Relaxed structures from a DFT study of an O vacancy near the interface of SiO2 on the polar faces of 4H-SiC (model 3)

They can include metastable forms and reference structures, such as a clean host or a free molecule. Learned potentials proposed many of the starting structures, and made any amorphous part.

A periodic cell (C91H8O61Si119), relaxed in r2SCAN:
279
Lattice="11.0972 0 0 -0.4268 11.089 0 -0.2774 0.1456 26.3739" pbc="T T T"
C 4.126 4.515 0.608
C 3.275 7.499 0.576
C 0.04 0.064 0.735
C 8.035 0.803 0.656
C 5.029 1.538 0.684
C 1.961 2.196 0.737
C 10.13 3.024 0.712
C 7.131 3.776 0.663
C 1.156 5.233 0.731
C 6.314 6.721 0.748
C 5.512 9.66 0.662
C 9.297 5.978 0.775
C 0.334 8.184 0.776
C 8.511 8.995 0.803
C 2.417 10.421 0.83
Si 3.717 2.765 1.221
Si 9.774 1.274 1.258
Si 6.738 2.039 1.293
Si 0.727 3.509 1.318
Si 8.847 4.253 1.301
Si 5.851 4.994 1.297
Si 2.865 5.755 1.255
Si -0.105 6.466 1.35
Si 8.03 7.215 1.325
Si 5.013 7.954 1.284
Si 4.191 10.896 1.266
Si 2.029 8.668 1.359
Si 10.23 9.457 1.389
Si 7.176 10.197 1.351
Si 1.626 0.556 1.605
C 9.729 1.283 3.186
C 6.726 2.028 3.185
C 3.723 2.768 3.153
C 0.747 3.505 3.214
C 8.854 4.243 3.199
C 5.86 4.988 3.186
C 2.883 5.739 3.168
C -0.098 6.466 3.236
C 8.017 7.223 3.214
C 5.01 7.949 3.184
C 2.039 8.672 3.248
C 7.166 10.171 3.225
C 4.169 10.895 3.184
C 10.176 9.432 3.269
C 1.614 0.55 3.396
Si 6.301 0.305 3.833
Si 8.438 2.515 3.821
Si 5.437 3.261 3.806
Si 2.458 4.007 3.813
Si 10.564 4.741 3.843
Si 7.577 5.481 3.823
Si 4.583 6.222 3.818
Si 6.724 8.439 3.832
Si 3.743 9.175 3.845
Si 3.344 1.054 3.87
Si 0.31 1.799 3.891
Si 1.609 6.95 3.857
Si 9.725 7.702 3.862
Si 0.767 9.892 3.929
Si 8.879 10.659 3.857
C 6.3 0.297 5.729
C 8.435 2.514 5.723
C 5.442 3.257 5.71
C 2.461 4 5.72
C 10.57 4.74 5.74
C 7.577 5.476 5.722
C 4.586 6.219 5.718
C 6.722 8.431 5.729
C 3.74 9.176 5.743
C 3.329 1.047 5.759
C 0.318 1.79 5.773
C 1.61 6.952 5.751
C 9.719 7.696 5.755
C 0.76 9.903 5.803
C 8.867 10.65 5.752
Si 6.723 2.023 6.342
Si 8.862 4.243 6.346
Si 5.865 4.984 6.338
Si 1.609 0.555 6.39
Si 9.71 1.287 6.371
Si 3.741 2.774 6.358
Si 0.755 3.515 6.372
Si 2.886 5.72 6.362
Si -0.097 6.464 6.374
Si 8.007 7.2 6.354
Si 5.015 7.938 6.357
Si 2.04 8.671 6.392
Si 10.141 9.416 6.396
Si 7.155 10.152 6.359
Si 4.172 10.896 6.37
C 9.712 1.28 8.249
C 6.72 2.015 8.23
C 3.733 2.768 8.242
C 8.869 4.243 8.232
C 5.861 4.981 8.227
C 8.01 7.197 8.239
C 5.012 7.933 8.247
C 1.602 0.553 8.286
C 0.758 3.51 8.264
C 2.881 5.718 8.255
C -0.093 6.469 8.266
C 2.034 8.672 8.282
C 10.14 9.417 8.288
C 7.154 10.142 8.251
C 4.163 10.891 8.254
Si 7.153 3.749 8.832
Si 10.982 0.057 8.913
Si 8.01 0.782 8.867
Si 5.003 1.533 8.87
Si 2.039 2.284 8.906
Si 10.144 2.999 8.872
Si 4.152 4.482 8.881
Si 1.177 5.233 8.904
Si 9.296 5.974 8.871
Si 6.305 6.707 8.859
Si 3.309 7.434 8.899
Si 0.326 8.19 8.922
Si 8.434 8.91 8.901
Si 5.442 9.656 8.879
Si 2.458 10.401 8.898
C 8.008 0.769 10.749
C 7.155 3.747 10.697
C 6.31 6.705 10.74
C 10.971 0.06 10.826
C 4.992 1.528 10.758
C 2.04 2.289 10.817
C 10.144 2.986 10.756
C 4.141 4.477 10.777
C 1.171 5.232 10.806
C 9.312 5.975 10.758
C 3.303 7.426 10.803
C 0.33 8.2 10.844
C 8.436 8.894 10.812
C 5.436 9.649 10.767
C 2.451 10.404 10.793
Si 6.718 2.017 11.296
Si 8.872 4.239 11.311
Si 5.867 4.975 11.308
Si 1.595 0.56 11.399
Si 0.731 3.505 11.421
Si 8.014 7.147 11.427
Si 5.021 7.915 11.386
Si 2.054 8.686 11.438
Si 7.148 10.134 11.386
Si 4.163 10.888 11.398
Si 9.675 1.295 11.455
Si 3.755 2.766 11.478
Si 2.871 5.7 11.454
Si -0.092 6.467 11.452
Si 10.127 9.425 11.459
C 6.713 1.991 13.108
C 8.896 4.248 13.131
C 5.847 4.976 13.125
C 1.592 0.586 13.281
C 0.704 3.509 13.307
C 5.023 7.881 13.26
C 7.136 10.106 13.26
C 4.175 10.882 13.289
C 9.64 1.309 13.425
C 2.868 5.692 13.392
C -0.067 6.48 13.374
C 8.017 7.101 13.353
C 2.093 8.701 13.382
C 10.112 9.44 13.426
C 3.773 2.764 13.471
Si 6.314 0.325 13.777
Si 6.735 8.346 13.845
Si 0.777 9.948 13.791
Si 0.285 1.79 13.93
Si 8.277 2.656 13.884
Si 5.634 3.291 13.912
Si 10.502 4.752 13.891
Si 7.526 5.257 13.884
Si 4.628 6.137 13.859
Si 3.321 0.991 13.967
Si 2.393 3.957 14.014
Si 1.649 6.986 14.014
Si 9.702 7.664 13.999
Si 3.858 9.162 13.977
Si 8.763 10.663 14.011
C 7.155 3.733 15.12
O 6.442 0.516 15.392
O 3.173 0.676 15.548
O 10.154 4.843 15.509
O 4.826 5.922 15.47
H 9.699 7.678 15.481
O 6.703 8.23 15.469
O 0.402 1.796 15.555
O 2.059 3.857 15.636
O 1.806 7.244 15.635
O 4.229 9.114 15.601
O 8.453 10.649 15.645
H 7.15 3.727 16.205
Si 5.545 8.711 16.502
Si 7.097 11.073 16.47
Si 1.206 2.78 16.58
Si 3.608 1.197 17.09
Si 10.505 4.911 17.09
Si 4.686 6.012 17.073
Si 1.867 6.795 17.196
O 6.297 9.913 17.291
O 0.551 5.961 17.427
O 7.89 1.172 17.477
O 2.22 2.039 17.55
O 0.033 3.475 17.473
O 3.147 5.872 17.484
O 5.213 7.492 17.507
O 5.466 4.817 17.799
O 2.93 10.868 17.929
O 9.336 5.505 18.05
O 1.861 7.914 18.358
Si 7.578 1.649 18.97
O 7.032 3.166 19.017
Si 5.724 4.096 19.223
O 10.566 7.682 19.409
Si 9.673 6.31 19.451
Si 2.64 10.623 19.486
O 6.519 0.676 19.734
Si 0.966 8.284 19.675
O 8.991 1.581 19.767
O 4.482 3.209 19.757
O 1.194 9.894 19.766
O 8.234 6.738 20.03
O 3.824 9.614 19.99
O 3.082 0.953 20.287
O 6.036 5.26 20.3
O 10.47 5.222 20.372
O 5.924 7.917 20.494
Si 6.809 6.595 20.769
Si 3.891 2.212 20.9
O 1.438 7.699 21.127
Si 4.808 8.943 21.073
Si 6.308 0.608 21.355
Si 9.083 1.688 21.369
O 5.106 1.592 21.779
O 9.424 3.199 21.775
Si 10.364 4.505 21.815
O 5.596 10.169 21.807
O 2.967 3.067 21.898
O 10.173 0.681 21.998
O 7.661 1.214 22.006
O 2.761 5.712 22.101
O 3.892 8.085 22.084
Si 2.497 7.3 22.286
O 7.111 6.418 22.357
O 0.684 4.134 22.469
Si 2.277 4.284 22.681
O 9.631 5.55 22.785
O 8.741 9.662 23.243
Si 8.247 6.019 23.421
Si 9.516 11.076 23.432
O 2.029 7.625 23.846
O -0.115 11.016 24.108
O 2.656 4.262 24.271
O 8.681 7.299 24.292
Si 8.068 8.76 24.407
O 9.053 0.852 24.463
O 7.728 4.954 24.494
O 6.461 8.634 24.517
O 7.16 2.454 24.65
O 5.252 4.121 24.608
O 3.967 9.139 24.68
O 5.976 11.123 24.656
O 4.101 6.432 24.76
Si 3.178 7.755 25.036
Si 3.914 4.853 25.122
Si 7.609 1.013 25.175
Si 6.743 3.892 25.183
Si 5.396 9.694 25.179
Si 0.829 0.398 25.552
O 1.37 1.973 25.691
O 8.553 9.452 25.78
O 1.751 10.554 25.779
H 4.758 1.666 25.959
H 9.887 3.19 25.987
H 0.83 5.372 26.006
H 6.055 6.862 26.026
H 9.055 6.14 26.059
H 0.056 8.341 26.052

A periodic cell (C91H8O61Si119, net moment 2 μB), relaxed in r2SCAN:
279
Lattice="11.0972 0 0 -0.4268 11.089 0 -0.2774 0.1456 26.3739" pbc="T T T"
C 4.126 4.511 0.611
C 3.274 7.496 0.58
C 0.04 0.061 0.737
C 8.035 0.799 0.659
C 5.029 1.534 0.687
C 1.961 2.193 0.74
C 10.13 3.02 0.715
C 7.131 3.772 0.667
C 1.156 5.23 0.734
C 6.314 6.717 0.75
C 5.511 9.656 0.665
C 9.298 5.974 0.777
C 0.334 8.18 0.779
C 8.511 8.992 0.806
C 2.417 10.418 0.831
Si 3.717 2.761 1.226
Si 9.774 1.271 1.263
Si 6.738 2.035 1.298
Si 0.727 3.506 1.322
Si 8.848 4.249 1.306
Si 5.852 4.991 1.301
Si 2.865 5.751 1.26
Si 8.03 7.212 1.329
Si 5.014 7.95 1.288
Si 4.19 10.893 1.27
Si -0.105 6.463 1.355
Si 2.029 8.666 1.364
Si 10.23 9.454 1.394
Si 7.176 10.194 1.356
Si 1.626 0.552 1.609
C 9.73 1.28 3.188
C 6.727 2.026 3.188
C 3.723 2.765 3.155
C 0.747 3.502 3.216
C 8.855 4.24 3.202
C 5.86 4.985 3.188
C 2.884 5.736 3.171
C -0.098 6.463 3.239
C 8.017 7.221 3.216
C 5.01 7.946 3.186
C 7.166 10.168 3.228
C 4.169 10.892 3.187
C 2.039 8.67 3.25
C 10.177 9.43 3.271
C 1.614 0.548 3.398
Si 6.301 0.302 3.837
Si 8.439 2.512 3.826
Si 5.437 3.258 3.811
Si 2.458 4.004 3.817
Si 10.565 4.739 3.848
Si 7.578 5.478 3.826
Si 4.584 6.22 3.822
Si 6.724 8.437 3.836
Si 3.743 9.173 3.849
Si 3.344 1.051 3.875
Si 0.311 1.796 3.895
Si 1.609 6.948 3.861
Si 9.726 7.699 3.867
Si 0.767 9.89 3.933
Si 8.879 10.656 3.861
C 6.3 0.295 5.731
C 8.436 2.511 5.726
C 5.443 3.254 5.712
C 2.462 3.998 5.723
C 10.572 4.738 5.744
C 7.579 5.474 5.723
C 4.587 6.216 5.719
C 6.723 8.429 5.731
C 3.74 9.174 5.745
C 3.329 1.044 5.762
C 0.319 1.787 5.776
C 1.611 6.95 5.753
C 9.72 7.695 5.758
C 0.76 9.902 5.806
C 8.868 10.648 5.755
Si 6.724 2.02 6.346
Si 5.867 4.982 6.34
Si 1.61 0.553 6.396
Si 9.712 1.284 6.377
Si 3.741 2.771 6.362
Si 0.756 3.512 6.378
Si 8.864 4.241 6.351
Si 2.887 5.719 6.365
Si -0.096 6.463 6.378
Si 8.008 7.198 6.356
Si 5.016 7.937 6.359
Si 2.041 8.669 6.398
Si 10.142 9.415 6.402
Si 7.155 10.151 6.363
Si 4.172 10.893 6.374
C 6.723 2.013 8.232
C 3.733 2.766 8.245
C 8.871 4.241 8.235
C 5.863 4.98 8.226
C 8.011 7.196 8.239
C 5.013 7.932 8.246
C 1.603 0.551 8.29
C 9.715 1.277 8.255
C 0.759 3.507 8.268
C 2.881 5.717 8.255
C -0.092 6.468 8.268
C 2.034 8.672 8.284
C 10.141 9.416 8.293
C 7.154 10.142 8.252
C 4.162 10.889 8.257
Si 7.155 3.747 8.834
Si 10.986 0.056 8.926
Si 8.013 0.779 8.871
Si 5.004 1.531 8.871
Si 2.039 2.278 8.916
Si 10.146 2.996 8.877
Si 4.153 4.483 8.878
Si 1.178 5.231 8.906
Si 9.297 5.973 8.874
Si 6.306 6.707 8.859
Si 3.309 7.434 8.902
Si 0.327 8.189 8.93
Si 8.434 8.909 8.904
Si 5.442 9.655 8.88
Si 2.457 10.399 8.907
C 7.158 3.746 10.698
C 6.311 6.706 10.738
C 10.978 0.059 10.84
C 8.013 0.767 10.754
C 4.995 1.527 10.758
C 2.041 2.28 10.826
C 10.146 2.985 10.762
C 4.144 4.48 10.77
C 1.172 5.229 10.808
C 9.313 5.974 10.76
C 3.302 7.428 10.8
C 0.33 8.2 10.846
C 8.435 8.894 10.807
C 5.437 9.649 10.769
C 2.452 10.402 10.8
Si 6.722 2.015 11.294
Si 8.874 4.239 11.312
Si 5.869 4.978 11.303
Si 1.602 0.547 11.438
Si 0.734 3.502 11.425
Si 2.873 5.704 11.446
Si 8.015 7.15 11.424
Si 5.018 7.914 11.383
Si 7.15 10.131 11.387
Si 4.163 10.886 11.397
Si 9.683 1.292 11.463
Si 3.757 2.771 11.465
Si -0.089 6.47 11.453
Si 2.051 8.687 11.458
Si 10.125 9.423 11.477
C 6.719 1.991 13.108
C 8.898 4.248 13.133
C 5.85 4.981 13.12
C 1.606 0.568 13.32
C 0.708 3.506 13.315
C 5.023 7.881 13.26
C 7.131 10.108 13.264
C 4.176 10.883 13.29
C 9.648 1.307 13.442
C 3.781 2.779 13.447
C 2.871 5.694 13.382
C -0.065 6.481 13.377
C 8.016 7.1 13.352
C 2.091 8.7 13.372
C 10.097 9.434 13.398
Si 6.314 0.326 13.779
Si 6.734 8.345 13.841
Si 3.336 1.016 13.935
Si 0.302 1.779 13.941
Si 8.283 2.655 13.886
Si 5.641 3.298 13.893
Si 10.505 4.756 13.887
Si 7.529 5.262 13.878
Si 4.626 6.139 13.852
Si 2.4 3.966 13.995
Si 1.656 6.996 14.003
Si 9.701 7.676 13.99
Si 3.843 9.156 13.965
Si 0.755 9.926 13.958
Si 8.77 10.647 14.004
C 7.153 3.735 15.117
O 6.433 0.529 15.402
O 10.156 4.832 15.51
O 4.805 5.915 15.47
H 9.701 7.683 15.474
O 6.696 8.225 15.467
O 3.337 0.844 15.553
O 0.438 1.804 15.576
O 2.093 3.873 15.632
O 1.831 7.232 15.632
O 4.218 9.125 15.599
O 8.448 10.639 15.644
H 7.154 3.737 16.202
Si 5.536 8.708 16.492
Si 7.098 11.065 16.463
Si 1.216 2.827 16.567
Si 3.491 1.135 17.133
Si 10.501 4.93 17.085
Si 4.667 6.012 17.07
Si 1.861 6.808 17.192
O 6.282 9.913 17.287
O 0.527 6.001 17.421
O 7.886 1.162 17.479
O 0.063 3.509 17.484
O 3.132 5.877 17.507
O 5.201 7.49 17.502
O 2.239 2.095 17.567
O 5.442 4.805 17.794
O 2.872 10.833 17.947
O 9.325 5.496 18.053
O 1.849 7.928 18.362
Si 7.586 1.647 18.969
O 7.028 3.163 19
Si 5.721 4.092 19.216
O 10.552 7.672 19.422
Si 9.662 6.297 19.455
Si 2.618 10.596 19.528
O 6.515 0.682 19.73
O 4.485 3.177 19.73
Si 0.952 8.264 19.686
O 8.994 1.585 19.771
O 1.176 9.879 19.804
O 8.222 6.72 20.033
O 3.825 9.61 19.991
O 3.074 0.949 20.276
O 6.021 5.247 20.302
O 10.464 5.21 20.371
O 5.915 7.901 20.499
Si 6.801 6.579 20.776
Si 3.89 2.206 20.897
O 1.433 7.677 21.132
Si 4.809 8.933 21.079
Si 6.309 0.604 21.352
Si 9.084 1.685 21.375
O 5.097 1.578 21.776
O 9.427 3.194 21.786
Si 10.364 4.502 21.82
O 5.6 10.163 21.798
O 2.968 3.07 21.883
O 10.169 0.671 21.999
O 7.656 1.215 22.002
O 2.771 5.707 22.106
O 3.881 8.089 22.087
Si 2.494 7.293 22.296
O 7.104 6.398 22.361
O 0.688 4.133 22.468
Si 2.281 4.28 22.684
O 9.632 5.55 22.784
O 8.739 9.657 23.245
Si 8.247 6.01 23.426
Si 9.514 11.07 23.438
O 2.024 7.62 23.852
O -0.116 11.015 24.11
O 2.663 4.249 24.27
O 8.675 7.295 24.29
Si 8.063 8.756 24.41
O 9.048 0.85 24.461
O 7.737 4.942 24.498
O 6.456 8.63 24.514
O 5.257 4.124 24.608
O 7.154 2.447 24.651
O 3.965 9.134 24.681
O 5.974 11.117 24.656
O 4.094 6.427 24.759
Si 3.175 7.751 25.045
Si 3.917 4.849 25.127
Si 7.606 1.008 25.18
Si 6.745 3.887 25.189
Si 5.393 9.69 25.184
Si 0.829 0.395 25.557
O 1.37 1.969 25.693
O 8.548 9.449 25.781
O 1.751 10.55 25.78
H 4.758 1.662 25.962
H 9.887 3.187 25.99
H 0.829 5.369 26.009
H 6.055 6.858 26.028
H 9.056 6.136 26.062
H 0.056 8.337 26.055

A periodic cell (C91H8O61Si119, charge -2), relaxed in r2SCAN:
279
Lattice="11.0972 0 0 -0.4268 11.089 0 -0.2774 0.1456 26.3739" pbc="T T T"
C 4.114 4.504 0.588
C 3.267 7.494 0.574
C 0.031 0.061 0.739
C 8.025 0.797 0.664
C 5.021 1.536 0.692
C 1.952 2.197 0.739
C 10.123 3.022 0.722
C 7.125 3.774 0.673
C 1.149 5.232 0.734
C 6.307 6.72 0.749
C 5.502 9.651 0.666
C 9.292 5.977 0.786
C 0.326 8.184 0.785
C 8.503 8.993 0.817
C 2.409 10.421 0.832
Si 3.705 2.763 1.224
Si 9.766 1.274 1.274
Si 6.731 2.032 1.313
Si 0.722 3.508 1.335
Si 8.844 4.251 1.323
Si 5.838 4.997 1.301
Si 2.863 5.749 1.262
Si 8.022 7.213 1.338
Si 5.005 7.947 1.298
Si 4.186 10.893 1.283
Si -0.108 6.465 1.367
Si 2.027 8.666 1.37
Si 10.223 9.457 1.406
Si 7.165 10.195 1.37
Si 1.618 0.559 1.614
C 9.729 1.287 3.197
C 6.728 2.031 3.195
C 3.723 2.772 3.153
C 0.748 3.508 3.225
C 8.856 4.247 3.21
C 5.858 4.989 3.188
C 2.884 5.74 3.173
C -0.097 6.47 3.246
C 8.016 7.225 3.223
C 5.012 7.951 3.195
C 7.167 10.172 3.239
C 4.17 10.898 3.191
C 2.042 8.674 3.253
C 10.178 9.436 3.277
C 1.615 0.555 3.402
Si 6.301 0.31 3.843
Si 8.44 2.521 3.835
Si 5.441 3.263 3.82
Si 2.462 4.011 3.823
Si 7.579 5.481 3.836
Si 4.587 6.225 3.825
Si 6.727 8.442 3.849
Si 3.353 1.058 3.882
Si 0.314 1.804 3.902
Si 10.568 4.746 3.857
Si 1.613 6.954 3.867
Si 9.729 7.705 3.878
Si 3.747 9.181 3.857
Si 0.775 9.895 3.941
Si 8.882 10.663 3.87
C 6.317 0.305 5.739
C 8.454 2.522 5.734
C 5.458 3.267 5.718
C 2.48 4.01 5.729
C 7.594 5.488 5.732
C 4.603 6.226 5.726
C 6.739 8.437 5.742
C 3.346 1.056 5.767
C 0.338 1.797 5.784
C 10.587 4.75 5.753
C 1.628 6.96 5.762
C 9.735 7.705 5.768
C 3.757 9.182 5.753
C 0.778 9.911 5.811
C 8.886 10.658 5.763
Si 1.63 0.561 6.405
Si 9.729 1.296 6.387
Si 6.738 2.035 6.354
Si 3.759 2.784 6.373
Si 0.774 3.525 6.387
Si 8.877 4.254 6.362
Si 5.883 4.993 6.354
Si 2.904 5.73 6.379
Si -0.08 6.476 6.394
Si 8.024 7.21 6.375
Si 5.03 7.946 6.375
Si 2.057 8.68 6.412
Si 10.161 9.424 6.412
Si 7.171 10.159 6.373
Si 4.186 10.905 6.386
C 6.733 2.033 8.236
C 8.883 4.26 8.242
C 5.875 4.997 8.242
C 1.62 0.563 8.297
C 9.728 1.292 8.263
C 3.746 2.785 8.258
C 0.774 3.526 8.275
C 2.896 5.734 8.272
C -0.078 6.487 8.286
C 8.026 7.215 8.261
C 5.022 7.943 8.265
C 2.05 8.684 8.303
C 10.162 9.43 8.301
C 7.17 10.152 8.258
C 4.176 10.903 8.269
Si 7.167 3.766 8.848
Si -0.094 0.068 8.936
Si 8.018 0.795 8.869
Si 5.018 1.549 8.882
Si 2.049 2.292 8.925
Si 10.158 3.017 8.884
Si 4.168 4.502 8.905
Si 1.194 5.252 8.922
Si 9.311 5.99 8.894
Si 6.319 6.722 8.884
Si 3.319 7.449 8.936
Si 8.46 8.933 8.928
Si 5.458 9.668 8.891
Si 2.471 10.412 8.923
Si 0.343 8.208 8.954
C 8.008 0.786 10.738
C 7.17 3.771 10.711
C -0.101 0.077 10.84
C 5.006 1.549 10.767
C 2.05 2.3 10.825
C 10.155 3.011 10.761
C 4.159 4.505 10.802
C 1.187 5.256 10.821
C 9.327 5.998 10.779
C 6.326 6.725 10.762
C 3.307 7.448 10.849
C 8.472 8.927 10.831
C 5.455 9.661 10.773
C 2.465 10.418 10.82
C 0.347 8.226 10.88
Si 6.734 2.041 11.308
Si 8.885 4.262 11.341
Si 5.891 4.997 11.349
Si 1.614 0.572 11.445
Si 9.677 1.304 11.428
Si 0.748 3.527 11.418
Si 8.033 7.185 11.447
Si 5.038 7.931 11.406
Si 7.169 10.156 11.394
Si 4.187 10.905 11.399
Si 3.765 2.791 11.482
Si 2.884 5.714 11.496
Si -0.078 6.492 11.479
Si 2.06 8.713 11.514
Si 10.163 9.459 11.53
C 6.733 2.023 13.113
C 8.918 4.273 13.16
C 5.883 4.999 13.161
C 1.623 0.611 13.329
C 9.628 1.309 13.332
C 0.725 3.535 13.298
C 5.047 7.903 13.278
C 7.156 10.133 13.268
C 4.206 10.898 13.279
C 3.799 2.794 13.445
C -0.049 6.509 13.399
C 8.046 7.147 13.352
C 2.875 5.691 13.465
C 2.107 8.738 13.467
C 10.176 9.482 13.514
Si 6.338 0.357 13.769
Si 0.243 1.811 13.818
Si 6.765 8.374 13.838
Si 3.377 1.043 13.908
Si 8.297 2.672 13.91
Si 10.53 4.774 13.888
Si 4.653 6.157 13.867
Si 5.668 3.314 13.96
Si 2.401 3.914 14.049
Si 7.563 5.288 13.969
Si 9.722 7.701 14.027
Si 3.882 9.18 13.975
Si 8.795 10.686 13.993
Si 1.658 7.008 14.059
Si 0.844 10.035 14.146
C 7.19 3.721 15.155
O 6.436 0.538 15.397
O 0.069 1.857 15.433
O 3.409 0.818 15.534
O 10.298 4.83 15.534
O 4.853 5.993 15.49
H 9.701 7.647 15.513
O 6.733 8.289 15.473
O 4.245 9.154 15.616
O 8.479 10.709 15.64
O 2.059 3.597 15.693
O 1.743 7.193 15.717
H 7.199 3.723 16.238
Si 7.123 11.122 16.444
Si 1.009 2.598 16.508
Si 5.58 8.769 16.497
Si 1.877 11.148 16.46
Si 10.553 4.844 17.116
Si 4.742 6.08 17.078
O 1.649 1.343 17.29
Si 1.874 6.729 17.258
O 6.332 9.969 17.299
O 7.914 1.226 17.461
O 0.012 3.376 17.528
O 3.215 5.892 17.526
O 5.249 7.561 17.527
O 0.638 5.802 17.583
O 2.631 10.437 17.727
O 5.548 4.894 17.807
O 9.344 5.462 18.018
O 1.816 7.83 18.447
Si 7.602 1.676 18.953
O 7.044 3.19 19.037
Si 5.725 4.111 19.2
Si 2.551 10.509 19.341
Si 9.616 6.245 19.433
O 10.484 7.636 19.426
O 4.46 3.173 19.585
O 6.523 0.686 19.668
Si 0.886 8.208 19.726
O 8.989 1.606 19.79
O 1.139 9.82 19.831
O 3.82 9.615 19.857
O 3.062 0.928 19.97
O 8.155 6.646 19.983
O 5.954 5.207 20.368
O 10.404 5.16 20.364
O 5.868 7.865 20.495
Si 3.823 2.169 20.699
Si 6.759 6.547 20.782
Si 4.75 8.933 20.993
O 1.312 7.62 21.187
Si 6.254 0.599 21.275
Si 9.029 1.687 21.397
O 4.99 1.535 21.632
O 2.893 3.044 21.691
O 5.551 10.156 21.716
O 9.388 3.185 21.846
Si 10.342 4.484 21.829
O 10.106 0.657 22.005
O 7.572 1.232 21.974
O 3.782 8.13 21.999
O 2.769 5.695 22.069
Si 2.447 7.273 22.292
O 0.684 4.121 22.439
O 7.114 6.401 22.359
Si 2.291 4.24 22.599
O 9.643 5.563 22.785
O 8.732 9.638 23.252
Si 8.25 6.004 23.432
Si 9.49 11.059 23.451
O 2.01 7.601 23.85
O -0.136 11.027 24.111
O 2.721 4.17 24.172
O 8.663 7.287 24.301
Si 8.048 8.748 24.424
O 9.012 0.84 24.453
O 7.757 4.914 24.484
O 6.442 8.623 24.508
O 5.278 4.138 24.592
O 7.135 2.437 24.656
O 4.059 6.402 24.731
O 3.959 9.111 24.662
O 5.952 11.107 24.653
Si 3.912 4.819 25.101
Si 3.164 7.735 25.051
Si 7.579 0.998 25.195
Si 6.75 3.882 25.202
Si 5.377 9.679 25.193
Si 0.814 0.4 25.566
O 1.345 1.978 25.687
O 8.529 9.451 25.785
O 1.741 10.56 25.776
H 4.752 1.663 25.967
H 9.88 3.191 25.997
H 0.812 5.372 26.009
H 6.05 6.864 26.028
H 9.054 6.134 26.072
H 0.047 8.343 26.061
